Computed values

| Compound | Space group | System | Theory | Remark | Result |
|---|---|---|---|---|---|
| hafnium triselenide | #11 | -3% (001) biaxial strain | r2SCAN | - | electronic density of states near the Fermi level (within about 0.2 eV) 0.086 states/eV per atom |
| Ni1 Ru1 Zr2 | #26 | - | mBEEF | - | electronic density of states near the Fermi level (within about 0.2 eV) 0.527 states/eV per atom |
| Sb1 Sc5 | #65 | at 0.5 GPa | r2SCAN | - | electronic density of states near the Fermi level (within about 0.2 eV) 1.509 states/eV per atom |
| Fe5Ir4 | I4/mmm | - | PBEsol | not the ground state | electronic density of states near the Fermi level (within about 0.2 eV) 1.346 states/eV per atom; spin polarisation near the Fermi level 5.34 %; GH 154.1 GPa; E_Hill 381.0 GPa; elastic stiffness c11 481.2 GPa; elastic stiffness c12 114.7 GPa |
| N2 Ra1 | #15 | +1.5% (010) biaxial strain, out-of-plane dimension fixed | r2SCAN | - | electronic density of states near the Fermi level (within about 0.2 eV) 0.599 states/eV per atom; E_strained − E_unstrained 2.628 meV/atom; average in-plane normal stress (+ tensile, − compressive) 1.625 GPa |
| Cu2 Ni1 Sn1 | #129 | in the Ag2NiSn lattice | PBEsol | - | electronic density of states near the Fermi level (within about 0.2 eV) 0.550 states/eV per atom |
| Cu1 P1 Pt1 Te2 | #36 | -1% (100) biaxial strain | r2SCAN | - | electronic density of states near the Fermi level (within about 0.2 eV) 0.189 states/eV per atom; E_strained − E_unstrained 2.386 meV/atom; average in-plane normal stress (+ tensile, − compressive) -1.722 GPa |
| Mo1 Os3 | #59 | +1.5% (100) biaxial strain | r2SCAN+SOC | - | electronic density of states near the Fermi level (within about 0.2 eV) 0.735 states/eV per atom; E_strained − E_unstrained 14.26 meV/atom; average in-plane normal stress (+ tensile, − compressive) 10.21 GPa |
| Al5 Mo1 Ni1 Ti1 | #3 | - | PBEsol | - | electronic density of states near the Fermi level (within about 0.2 eV) 0.636 states/eV per atom |
| In2 Ni5 Sn1 | #139 | - | PBEsol | - | electronic density of states near the Fermi level (within about 0.2 eV) 0.620 states/eV per atom |
| La1 Si2 Sr1 Zn2 | #164 | +2.25% (0001) biaxial strain | LDA | - | electronic density of states near the Fermi level (within about 0.2 eV) 0.433 states/eV per atom |
| TlFeSe2 | C2/m | -1% uniaxial strain along [010] | optB86b-vdW | not the ground state; doubtful | electronic density of states near the Fermi level (within about 0.2 eV) 0.670 states/eV per atom |